Calculated properties

Formula; Symmetry; System; Theory; Remark; Result
fluorine substituting for oxygen in amorphous gallium zinc oxide with Ga:Zn = 2:1; -; at an O site originally bonded to Ga at 1.84 Å, Ga at 1.86 Å, Ga at 1.89 Å; HSE06; "a learned potential made the glass; not checked against measurements; one site in one model; includes a lasting rearrangement of the glass"; (1+/1−) defect level below the bottom of the conduction band -0.37 eV
bimolecular gas-phase exchange GeH4 + Zn(C2H5)2 → GeH3CH2CH3 + ZnH(C2H5); -; -; ωB97X-D3(BJ); -; "entropy of activation at 298 K and 1 bar (singlet pathway, from separated reactants) -157.3 J/(mol K); zero-point energy correction to the activation enthalpy from separated reactants (singlet pathway) 4.4 kJ mol⁻¹"
W5Si3 (pentatungsten trisilicide); I4/mcm; -; RPBE; not checked against measurements; "square of the intraband plasma energy along the a axis 12.5 eV²; c-axis Drude plasma energy squared 11.1 eV²"
bare monoclinic HfO2(-111); -; "N atom (in C9H17HfN2; bonded to 2 C and Hf, and to Hf of the surface; one of 2 alike) of the adsorbed product of the step HfCp(NMe2)3 → Hf(C5H5)(NMe2)2* + NMe2*, coverage 0.76 per nm²"; HSE06 ΔSCF on r2SCAN+rVV10 geometries; "its lab check passed, but had no case like this; the product may have lower forms"; N 1s binding energy (referenced to the vacuum level of the adsorbate-free surface, calibrated to one measured line) 403.39 eV
conversion of adsorbed NH3 and adsorbed oxygen into adsorbed NH2 and adsorbed OH on Co(0001); -; -; r2SCAN+rVV10//rev-vdW-DF2; "the same calculation in rev-vdW-DF2 missed its lab check; a lower minimum lies just before the saddle"; activation energy relative to the separately adsorbed reactants 0.70 eV
Cu2O(100) with 5.6 bridging OH per nm² (a model of copper's native oxide); -; reaction Mo(MeCp)(CO)2(NO) → Mo(MeCp)(CO)(NO)* + CO (Mo(MeCp)(CO)2(NO) = dicarbonyl(methylcyclopentadienyl)(nitrosyl)molybdenum), 1.43 nm² cell, gas at 10 Pa; transition-state theory on optB88-vdW//r2SCAN+rVV10; "r2SCAN+rVV10 missed its lab check on sticking probabilities; with estimated vibrations"; base-10 logarithm of the unimolecular rate constant from the adsorbed state in s⁻¹ at 250 °C -1.9
aqueous conversion of [Mn(HPO4)(H2O)5] (octahedral, sextet, ligand bound by 1 phosphoryl O, protonated at phosphoryl O) to [Mn(HPO4)(H2O)4] (trigonal bipyramidal, sextet, ligand bound by 1 phosphoryl O, protonated at phosphoryl O); -; "balanced by liquid water; ligand, in any protonation state: phosphate"; LC-ωPBE-D3(BJ)/SMD//B3LYP-D4 with no outer waters; not checked against measurements; standard-state Gibbs free energy change (25 °C) 4.4 kJ mol⁻¹
the aqueous cleavage of the Si-Si bond of Si(SiH3)2(OH)-SiH3 (a cluster model of silicon) by HF; -; 6 further explicit waters, etchant at 1 mol/L, associative path; LC-ωPBE-D3(BJ)/SMD//B3LYP-D4; this method missed its lab check; "Gibbs energy of activation at 25 °C taken as the largest increase from the reactants or any preceding minimum 114.9 kJ mol⁻¹; base-10 logarithm of the per-bond Eyring rate in s⁻¹ at 25 °C and an etchant concentration of 1 mol L⁻¹ -7.3"
interstitial-site O at the 77° asymmetric boundary joining (9 -5 -4 -3) and (-3 8 -5 -7) grain surfaces in Ru (hcp); -; site ranked 85 of 116 from the most stable by a learned potential, 1.09 solute atoms per nm²; r2SCAN + Landauer transport; "this method missed its lab check on pure metals' clean boundaries; may depend on the cell's size"; "change in specific resistance relative to the clean grain boundary 0.129 fΩ m²; AR 0.833 fΩ m²; mean electron reflection probability for incidence from the (9 -5 -4 -3) grain 55.3 %; mean electron reflection probability for incidence from the (-3 8 -5 -7) grain 58.7 %; Landauer conductance divided by cross-sectional area 0.6846 ×10¹⁵ S/m²"
amorphous Ga2O3; -; "O atom (bonded to 3 Ga; 3.05 Å from the defect) at interstitial H (charge +1; as a hydroxyl; nearest metals Ga at 2.5 Å, Ga at 2.6 Å, Ga at 2.6 Å, Ga at 3.2 Å and Ga at 3.3 Å)"; r2SCAN; "not checked against measurements; a learned potential made the glass; without the cell's charged background, about 0.2 eV higher per unit of positive charge; with the core hole its sign may differ"; "O 1s binding energy shift in the initial-state approximation, relative to the O mean in the pristine film -0.03 eV; O 1s binding energy shift without final-state effects, relative to the same atom in the absence of the defect 0.04 eV"
Al(hfac)I2 adsorbed on Al-terminated θ-CuAl2(001); -; hfac: hexafluoroacetylacetonate; detailed balance with unit sticking on rev-vdW-DF2; "this method missed its lab check on binding energies; an adsorbate has partly split; some starts fell apart, so it may be short-lived"; "log10(k_des/s⁻¹) at 200 °C -12.5; log10(k_des/s⁻¹) at 300 °C -7.1; log10(k_des/s⁻¹) at 400 °C -3.2"
Si (silicon); -; niobium at an interstitial site (Nb_i), charge +2, spin 3/2, about Td symmetry, nucleus: Si with 4 Si at 2.35 to 2.36 Å, 4.54 Å from the atom with the most spin, mean of 12 alike; DD-PBE0 on HSE06 geometries; sensitive to the k-mesh; local spin population from Voronoi analysis 0.008 electrons
W2CoB2; Immm; -; r2SCAN+SOC + Boltzmann transport; the same calculation in r2SCAN missed its lab check; "ρph along the a axis at 673 K 53.5 micro-ohm cm; phonon-limited electrical resistivity along b at 673 K 39.2 micro-ohm cm; phonon-limited electrical resistivity along c at 673 K 72.2 micro-ohm cm; average electrical resistivity over crystal directions at 673 K, phonon scattering only 51.7 micro-ohm cm"
the aqueous cleavage of the Si-O bond of SiF2-O in the ring SiF2O(SiH2O)3 (a cluster model of SiO2) by HF; -; 3 further explicit waters, etchant at 1 mol/L, an alternative to the lowest path found, associative path; r2SCAN-D4/SMD//B3LYP-D4; this method missed its lab check; Gibbs energy of activation at 25 °C taken as the largest increase from the reactants or any preceding minimum 43.1 kJ mol⁻¹
Si52N56H16 model of Si-rich a-SiN:H with 13% hydrogen content; -; reaction Si-Si + HF → Si-F + H-Si of one molecule with one Si-Si bond, at one 2.33 Å bond picked as typical, with the attacked Si bonded to 3 N and 1 Si, and the leaving Si to 2 N and 2 Si at angles of 102°, 111° and 134° to the bond; transition-state theory on r2SCAN+rVV10; "not checked against measurements; the glass is a bond-switching model; other bonds change too; may be several orders of magnitude too high; no tunnelling or back reaction"; "log10 of the first-order rate constant in s⁻¹ at 25 °C for a molecule adjacent to the bond -15.6; log10 of the reaction rate per bond in s⁻¹ at 25 °C, in equilibrium with the gas at 1 bar -15.7"
Si dangling bond with three Si back-bonds in the near-interface region of Si(001) covered by HfO2; -; 0.7 Å into the Si from interface 2, the lower (001) face of Si against HfO2, total charge +1, reaction: Si-H → bare Si + H in a nearby bond; r2SCAN + harmonic transition-state theory; "one path at one site in one model; the atom ends bonded to another, not bare; the products have a lower arrangement; a carrier stays in the bands, so the reacting atoms have another charge; only H's modes are counted; no tunnelling; the same calculation in HSE06 missed its lab check"; "reverse-rate isotope ratio, H over D, at T = 125 °C 1.8; reverse-rate isotope ratio, H over D, at T = 400 °C 1.6"
polar orthorhombic (Pca21) Hf0.5Zr0.5O2 with V on 6.25% of the cation sites and N on 3.12% of the anion sites; -; stress-free, one quasi-random Hf15Zr15V2O62N2 cell; r2SCAN+rVV10; -; "mean Bader net atomic charge on vanadium 2.19 e; mean Bader net atomic charge on hafnium 2.73 e; mean Bader net atomic charge on zirconium 2.69 e; mean Bader net atomic charge on oxygen -1.34 e; mean Bader net atomic charge on nitrogen -1.18 e"
HfF4(100) slab; -; reaction Hf* + CH3CN(g) → Hf(CH3CN)* at a top Hf atom (originally bonded to 6 F), 1.52 nm² cell; rev-vdW-DF2//r2SCAN+rVV10; not checked against measurements; reaction energy for uptake of the ligand -1.49 eV
the gas-phase dissociative ionization e⁻ + GaCl3(NHMe2) → GaCl2(NHMe2)⁺ + Cl + 2 e⁻; -; -; PBE0-D3(BJ)//ωB97X-D3(BJ); not checked against measurements; reaction threshold energy from thermochemistry at 0 K 10.87 eV
AlN(0001) with 75% of the top-layer Al atoms terminated by OH and 25% by H2O; -; etch step *Al + *OH + HF(g) + NH3(g) → *Al-F + H2O(g) + NH3(g) (HF turning OH into H2O, with NH3 as the proton's relay), 1.00 nm² cell; RPBE//r2SCAN+rVV10; "not checked against measurements; a barrierless path may exist; a higher saddle may lie on the way; other bonds change too; the polar slab has an unscreened field; the saddle covers only a later part of the step; the saddle covers only part of the step; the surface is metastable, as it has a lower form"; activation energy of the reverse reaction starting from the adsorbed products 0.54 eV
4H-silicon carbide; -; titanium substituting for silicon (Ti_Si), in its lowest form at each charge; HSE06; not checked against measurements; "change in charged-state formation energy at EF = VBM, q = -1, hydrostatic ΔV/V = -1.5% 164 meV; change in charged-state formation energy at EF = VBM, q = -1, hydrostatic ΔV/V = +1.5% -162 meV; formation enthalpy change of the defect in charge state -1 with +2% equibiaxial strain in the (001) plane, Fermi energy at the valence-band edge -582 meV; formation enthalpy change of the defect in charge state -1 with uniaxial loading along [100] to -1% strain, preferred orientation, Fermi energy at the valence-band edge 6 meV; formation enthalpy change of the defect in charge state -1 with uniaxial loading along [100] to +1% strain, preferred orientation, Fermi energy at the valence-band edge -148 meV"
bare TiN(100); -; "reaction [C4H9S]* + WF6 → F* + [C4H9S]WF5 at a full inhibitor layer of butanethiol (bound by BuSH → C4H9S* + ½ H2; 5.6 per nm²), 1.78 nm² cell"; r2SCAN+rVV10; "not checked against measurements; from a constrained structure, not a true saddle; the constraint may raise the top; the reference layer relaxed to a lower form; the top may be a constrained point on the way into the layer"; ETS relative to the separated reactants 1.10 eV
amorphous In-Ga-Zn oxide (In:Ga:Zn = 2:1:1); -; "Ga atom (bonded to 4 O; 2.91 Å from the defect) at an O vacancy (charge 0; the missing O was bonded to 1 In, 1 Ga and 1 Zn; nearest metals Zn at 1.5 Å, Ga at 1.7 Å, In at 2.1 Å, Ga at 2.9 Å and Zn at 3.5 Å)"; HSE06 on r2SCAN geometries; "such values missed their lab check; a learned potential made the glass"; ⁷¹Ga QCC (C_Q) 24.7 MHz
Mo(CO)2/Mo(110) adsorption system; -; -; RPBE//rev-vdW-DF2; the same calculation in rev-vdW-DF2 missed its lab check; formation energy (reference phases: Mo(s), CH4(g), H2O(g), H2(g)) 3.02 eV